Computed values

(11-20) PdAg5Sn2 surface (#156), 7.7 Å thick
functional: MVS
work function: 4.2 eV

SrInN, slab cut parallel to the (100) plane, ca. 10 Å thick, in the ordered crystal's own setting, outermost In sites occupied by Li
functional: rev-vdW-DF2
work function: 2.6 eV

(001) Co8Ga surface (#139), 3.5 Å thick
functional: hybrid DFT (HSE06)
remark: doubtful: the cells may be in different spin or electronic states, so their differences needn't come from the stated change
work function: 4.1 eV

(110) MgLa2Zn surface (#225), 10.7 Å thick
functional: DFT (PBEsol)
work function: 3.1 eV

Co3Ni2 (R-3m), (10-11) surface, 8.5 Å film
functional: DFT-LDA
work function: 4.7 eV

(110) PdCuZnAl surface (#99), 8.6 Å thick
functional: HISS
work function: 4.8 eV

Mg2Pd4Sn3, slab cut parallel to the (001) plane, film thickness ca. 9 Å, {0001} surface in the underlying hexagonal setting, Pb substitution at the outermost Sn positions
functional: DFT-LDA
work function: 4.5 eV

SrSc4Zn5 (P4/mmm), (110) surface, 9.6 Å film
functional: hybrid DFT (HSE06)
work function: 3.5 eV

KAgF3 (Pnma), (001) surface, 12.0 Å film
functional: r2SCAN+SOC
remark: doubtful: the cells may differ in a second way, such as a distortion that only some of them made, so their differences needn't come from the stated change
work function: 6.2 eV

Sc2PBi (R-3m), (11-20) surface, 7.6 Å film
functional: hybrid DFT (HSE06)
remark: doubtful: this k-mesh is coarse for a metal
work function: 4.1 eV

(110) In5Sn6 surface (#12), 5.4 Å thick
functional: DFT (PBEsol)
work function: 4.2 eV

Ta3WMo (C2/m), (110) surface, 8.6 Å film
functional: DFT (r2SCAN)
work function: 4.3 eV

(110) AuAgIn surface (#107), 9.0 Å thick
functional: DFT (r2SCAN)
work function: 4.3 eV

AgSn2As3 (Cc), (010) surface, 19.2 Å film
functional: TASK
work function: 4.4 eV

(11-20) Pd2NiSn4 surface (#166), 10.5 Å thick
functional: hybrid DFT (HSE06)
work function: 4.5 eV

(100) Ce2Pd2Pb surface (#127), 11.7 Å thick
functional: hybrid DFT (HSE06)
work function: 2.7 eV

AgIn, slab cut parallel to the (100) plane, ca. 13 Å thick, in the ordered crystal's own setting, outermost In sites occupied by Bi
functional: DFT (r2SCAN)
work function: 4.2 eV

(010) Y2Rh2Zn surface (#71), 5.8 Å thick
functional: DFT-LDA
work function: 3.4 eV

(001) Ti4Pd4Zn surface (#139), 3.8 Å thick
functional: r2SCAN+SOC
work function: 3.9 eV

(110) Sr2MgZn surface (#225), 5.6 Å thick
functional: hybrid DFT (HSE06)
work function: 2.8 eV

(101) Sc5Ir4In surface (#123), 9.2 Å thick
functional: vdW-DF3-opt1
work function: 3.9 eV

(110) Au8Ag3In2 surface (#65), 21.0 Å thick
functional: DFT (PBEsol)
work function: 4.7 eV

(11-20) CoPt2Ni2 surface (#160), 7.9 Å thick
functional: DFT (PBEsol)
work function: 5.0 eV

(100) Ru3Co3Ni2Al4 surface (#10), 18.2 Å thick
functional: hybrid DFT (HSE06)
remark: doubtful
work function: 4.8 eV